DFT results

| Crystal | Space group | Functional | Result |
|---|---|---|---|
| Ba2SrZn9 | R-3m | r²SCAN | distance between nearest zinc atoms 2.44 Å; nearest-neighbour bond length d(Ba–Zn) 3.32 Å; nearest-neighbour bond length d(Sr–Zn) 3.59 Å |
| Mg-Hg compound MgHg2 | I4/mmm, #139 | r²SCAN | C11 54.0 GPa; C12 44.5 GPa; C13 38.1 GPa; C33 128 GPa; C44 19.0 GPa; C66 3.2 GPa |
| Cu3SnSeS3 | Cm | r²SCAN | resistivity × MFP, worst axis 23.3 ×10⁻¹⁶ Ω m² |
| Ti-Ni-Cu compound TiNi2Cu | Pmmn, #59 | r²SCAN | imaginary dielectric function ε2 (interband only) at 0.5 eV 40; imaginary dielectric function ε2 (interband only) at 0.75 eV 35; imaginary dielectric function ε2 (interband only) at 1 eV 35; imaginary dielectric function ε2 (interband only) at 1.25 eV 34; imaginary dielectric function ε2 (interband only) at 1.5 eV 28; imaginary dielectric function ε2 (interband only) at 2 eV 30 |